DFT results

Formula; Symmetry; System; Theory; Remark; Formation energy E_f [eV]
Cd6SSe5; P3m1; neutral S-on-Se antisite (site 3 of 5), 36-atom cell, from the pure elements; PBEsol; -; -0.11
Co₂ZrSi₂; I4/mmm; neutral Si(Zr) defect, pure-element reservoirs, 25-atom supercell; MACE-MPA-0 (machine-learned potential); -; 3.82
bcc Fe; Im-3m; neutral H interstitial, 32-atom cell, from the pure elements; SevenNet-0 (machine-learned potential); -; 0.37
BaSrMgTeO₆; F-43m; neutral V(Te) defect, pure-element reservoirs, 40-atom supercell; SCAN; doubtful: it includes the strain energy of another functional's geometry; 13.89
1T-PtSe2; P-3m1; neutral Se interstitial, 27-atom cell, Pt-rich; optB88-vdW; doubtful: it includes the strain energy of another functional's geometry; 4.76
Ta₂O₅; Pbam; neutral Cuᵢ defect, 28-site supercell, μ_O at the O-rich limit; PBE; doubtful: it includes the strain energy of another functional's geometry; 2.56
HfZrTaSe₆; -; neutral V(Se) defect (next to 1 Hf and 2 Zr) in a sheet, pure-element reservoirs, 27-atom supercell; PW91; doubtful: it includes the strain energy of another functional's geometry; 2.57
BaAlBO₃F₂; P-62c; neutral V(Ba) defect, pure-element reservoirs, 48-atom supercell; LDA; doubtful: it includes the strain energy of another functional's geometry; 12.20
W₃Ge₂Si₄; Fmm2; neutral V(W) defect (next to 2 Ge and 8 Si), pure-element reservoirs, 27-atom supercell; PET-OMAD-S (machine-learned potential); -; 3.17
antifluorite Mg₂Ge; -; neutral V(Ge) defect, 24-site supercell, μ_Mg at the Mg-rich limit; AM05; doubtful: it includes the strain energy of another functional's geometry; 1.61
MnB₂; P6/mmm; neutral V(Mn) defect, 24-site supercell, μ_Mn at the Mn-rich limit; PBE; not the ground state; 1.10
CuCrS₂; R3m; neutral S(Cu) defect, referenced to the elemental phases, 28 atoms per supercell, biaxial ε∥ = +3% in (0001); PBEsol; -; 1.29